CsP2ON3 (Ima2)
functional: r²SCAN
mass density: 4.15 g cm⁻³
formation energy with respect to competing phases: 52 meV per atom
crystal binding energy relative to isolated atoms: 4.60 eV/atom

1T'-tantalum ditelluride
functional: r2SCAN+rVV10
mass density: 9.04 g cm⁻³
formation energy with respect to competing phases: -41 meV per atom
crystal binding energy relative to isolated atoms: 4.88 eV/atom
total density of states (TDOS) at EF: 0.34 per eV per atom
experiment: density 9.4 g/cm³

Sr2Os3B5 (C2)
functional: r²SCAN
mass density: 9.08 g cm⁻³
formation energy with respect to competing phases: -34 meV per atom
crystal binding energy relative to isolated atoms: 6.27 eV/atom
total density of states (TDOS) at EF: 0.34 per eV per atom

NiSi3P3 (Imm2)
functional: r²SCAN
mass density: 3.18 g cm⁻³
crystal binding energy relative to isolated atoms: 4.37 eV/atom
total density of states (TDOS) at EF: 0.215 per eV per atom

Na5AgTe3 (I-4m2)
functional: r2SCAN+rVV10
mass density: 3.76 g cm⁻³
formation energy with respect to competing phases: 40 meV per atom
crystal binding energy relative to isolated atoms: 2.73 eV/atom

TiTaMo2 (Fm-3m)
functional: r²SCAN
mass density: 10.79 g cm⁻³
crystal binding energy relative to isolated atoms: 6.08 eV/atom
total density of states (TDOS) at EF: 1.193 per eV per atom

Ca4Bi2Te3I2 (P-3m1)
functional: optB86b-vdW
mass density: 5.17 g cm⁻³
formation energy with respect to competing phases: 31 meV per atom

BiHF6 (P21)
functional: r2SCAN+rVV10
mass density: 5.21 g cm⁻³
crystal binding energy relative to isolated atoms: 3.17 eV/atom

RePt6Cu2 (P-3m1)
functional: r2SCAN+rVV10
mass density: 19.14 g cm⁻³
formation energy with respect to competing phases: 39 meV per atom
crystal binding energy relative to isolated atoms: 6.01 eV/atom
total density of states (TDOS) at EF: 0.81 per eV per atom

SnWO3F2 (P1)
functional: r²SCAN
mass density: 5.78 g cm⁻³
formation energy with respect to competing phases: 53 meV per atom
crystal binding energy relative to isolated atoms: 5.38 eV/atom

PoTe (P4/mmm)
functional: r2SCAN+rVV10
mass density: 8.16 g cm⁻³
formation energy with respect to competing phases: 52 meV per atom
crystal binding energy relative to isolated atoms: 2.43 eV/atom
total density of states (TDOS) at EF: 0.56 per eV per atom

RbZnPS4 (I-4)
functional: r2SCAN+rVV10
mass density: 2.90 g cm⁻³
formation energy with respect to competing phases: 22 meV per atom
crystal binding energy relative to isolated atoms: 3.47 eV/atom

Nb3Cr3C (Fd-3m)
functional: r²SCAN
mass density: 7.81 g cm⁻³
formation energy with respect to competing phases: 139 meV per atom
crystal binding energy relative to isolated atoms: 5.45 eV/atom
total density of states (TDOS) at EF: 0.19 per eV per atom

Y2PdTe2 (P-3m1)
functional: r2SCAN+rVV10
mass density: 5.61 g cm⁻³
formation energy with respect to competing phases: 438 meV per atom
crystal binding energy relative to isolated atoms: 4.64 eV/atom
total density of states (TDOS) at EF: 0.13 per eV per atom

ThCuSn (Imm2)
functional: r²SCAN
mass density: 9.61 g cm⁻³
formation energy with respect to competing phases: 20 meV per atom
crystal binding energy relative to isolated atoms: 4.86 eV/atom
total density of states (TDOS) at EF: 0.59 per eV per atom

zinc-blende beryllium sulphide (F-43m)
functional: r²SCAN
mass density: 2.36 g cm⁻³
formation energy with respect to competing phases: -1222 meV per atom
crystal binding energy relative to isolated atoms: 4.60 eV/atom
experiment: density 2.36 g/cm³ (cubic, 298 K), cohesive energy 824 kJ/mol (heats of formation)

MgBeF4 (C2/m)
functional: r²SCAN
mass density: 2.00 g cm⁻³
crystal binding energy relative to isolated atoms: 5.09 eV/atom

L10 TiRh
functional: r²SCAN
mass density: 8.50 g cm⁻³
formation energy with respect to competing phases: 24 meV per atom
crystal binding energy relative to isolated atoms: 5.85 eV/atom
total density of states (TDOS) at EF: 1.12 per eV per atom
experiment: TiRh (phase not stated): density 8.31 g/cm³

Rb4Au3 (I-43d)
functional: r²SCAN
mass density: 5.61 g cm⁻³
formation energy with respect to competing phases: 25 meV per atom
crystal binding energy relative to isolated atoms: 2.16 eV/atom
total density of states (TDOS) at EF: 0.86 per eV per atom

AgAlI4 (I-4)
functional: r2SCAN+rVV10
mass density: 4.63 g cm⁻³
formation energy with respect to competing phases: -33 meV per atom
crystal binding energy relative to isolated atoms: 2.73 eV/atom

Cs2Li5P2 (P-3m1)
functional: r²SCAN
mass density: 2.58 g cm⁻³
formation energy with respect to competing phases: 102 meV per atom
crystal binding energy relative to isolated atoms: 2.32 eV/atom
total density of states (TDOS) at EF: 0.19 per eV per atom

Sr2Pd2Al (Fdd2)
functional: r²SCAN
mass density: 5.59 g cm⁻³
formation energy with respect to competing phases: -23 meV per atom
crystal binding energy relative to isolated atoms: 3.76 eV/atom
total density of states (TDOS) at EF: 0.54 per eV per atom

NaB2 (P6/mmm)
functional: r²SCAN
mass density: 2.17 g cm⁻³
crystal binding energy relative to isolated atoms: 4.23 eV/atom
total density of states (TDOS) at EF: 0.313 per eV per atom

TaVC2 (P63/mmc)
functional: r²SCAN
mass density: 10.61 g cm⁻³
formation energy with respect to competing phases: 148 meV per atom
crystal binding energy relative to isolated atoms: 7.46 eV/atom
total density of states (TDOS) at EF: 0.39 per eV per atom